First-principles data

Within PBE0@PBE, orthorhombic ordered Ga0.5Al0.5As (space group Pmc21) is found to have a calculated energy gap of 2.5 eV.
Within HSE, orthorhombic InN3ScY (010) (space group Imm2) (9.5 Å film) is found to have a calculated energy gap of 2.4 eV.
monoclinic ordered BiSbSe1.5Te1.5 (space group Cm) was studied in HSE, where its calculated energy gap equals 0.4 eV.
Within LDA, cubic Mg3Pd (111) (space group Pm-3m) (12.0 Å film) is found to have a calculated energy gap of 0.0 eV.